DFT results

wurtzite AlN (P63mc), B on Al's site next to Sc on Al's site, charge 0, C1 symmetry, local vibrational mode: the 2nd highest of 2, mostly of atoms other than the defect's B, in a phonon gap by r²SCAN (remark: its lab check passed, but had no case like this) -> harmonic wavenumber ν̃ 600 cm^-1, ω_harm (defect B: ¹¹B → ¹⁰B) 601 cm^-1
aqueous conversion of [SnI(H2O)5]⁺ (pentagonal pyramidal, singlet) to [SnI(H2O)2]⁺ (trigonal pyramidal, singlet), mass-balanced with liquid-phase water by PBE0-D3(BJ)/SMD//B3LYP-D4 with no outer waters (remark: not checked against measurements; a structure keeps a stray imaginary mode) -> ΔG°(25 °C) -14.7 kJ mol⁻¹
alpha-quartz SiO2, S_O–Zr_Si center, charge +1, spin 1/2, about C1 symmetry, nucleus: Si with 3 O at 1.60 Å and 1 S at 2.13 Å, 2.13 Å from the atom with the most spin by HSE06 (remark: the isotropic part lacks core polarization) -> isotropic hyperfine constant a(²⁹Si) 26.5 MHz, ²⁹Si anisotropic hyperfine parameter b (with A∥ = a + 2b) 0.53 MHz
Pt (Fm-3m), unsupported 0.68-nm-thick nanosheet with (111) faces, made, slab of 3 atomic layers, ordered F adlayer (7.5 atoms/nm²) on the top surface by r2SCAN on rescaled PBEsol geometries -> density of states at the Fermi energy per conductor atom 1.57 states/(eV atom)